First-principles data

Compound & Case & Method & Remark & Bond length I-Hf (to the surface) [Å] & Hydrogen-bond length from H to its acceptor (accepted from O) [Å] & Height above the adsorbate-free surface's top heavy atom [Å] \\
\hline
amorphous HfO2 with 6.7 OH per nm² & I atom (bonded to Hf of the surface; accepting an H bond from O) of reacted SiI4 (split into I3Si (on O) and I (on Hf)), coverage 0.84 per nm² & r2SCAN+rVV10 & one small patch, and a learned potential made the glass; other products may be lower & 3.18 & 2.78 & -1.0 \\